[r²SCAN] PaNa₅O₅ [C2/m]: electron density-of-states effective mass = 0.70 m_e, effective DOS Nc (T = 300 K) = 1.5e+19 cm⁻³, CB1–CB2 separation = 0.84 eV, hole effective mass mp* = 3.1 m_e, hole DOS effective mass = 4.0 m_e, effective density of states in the valence band at room temperature = 2e+20 cm⁻³
[r²SCAN] GaCo₄ [P1̄]: computed bandgap energy = 0.0 eV
[r²SCAN+rVV10] MnAuTe2 [R-3m]: principal component of the electric field gradient at the tellurium site = 5.24 ×10²¹ V/m², asymmetry parameter of the electric field gradient at Te = 0.00
[r²SCAN] Ir₆RhCo₅ [Immm]: D(EF) with spin-orbit interaction = 0.86 per eV per atom, atomisation energy per atom including spin-orbit effects = 5.51 eV/atom